DFT results

adsorbed Au2 cluster on fully H-capped 4H-SiC(0001) (one Si–H bond per top-layer Si), putative global minimum, including any reaction with the surface; r2SCAN+rVV10 (remark: it reacts with the surface, and a lower structure may well be missing); minimum Au–Au distance within the cluster 2.75 Å; shortest distance to a surface H atom 1.57 Å; net Bader charge of the cluster -0.64 e; net spin magnetization of the cluster by Hirshfeld partitioning 0.0 μB; E_adh, frozen free-cluster reference (positive = bound) 2.48 eV